DFT results

Q: What does r2SCAN+D3(BJ) give for an ultrathin sheet of I3Ni (space group R-3, #148) (1 layer)?
A: The cleavage energy is 0.24 J/m2.

Q: What does rev-vdW-DF2 give for an ultrathin sheet of AtFPb (space group P4/nmm, #129) (1 layer)?
A: The cleavage energy is 0.24 J/m2.

Q: What does r2SCAN+D3(BJ) give for a sheet of InGaS2 (space group P63mc) (2 layers)?
A: The cleavage energy is 0.28 J/m2.

Task: estimate the rVV10 result for an ultrathin sheet of SSe5Sn2Ta (space group Cm, #8) (1 layer).
Answer: cleavage energy 0.36 J/m2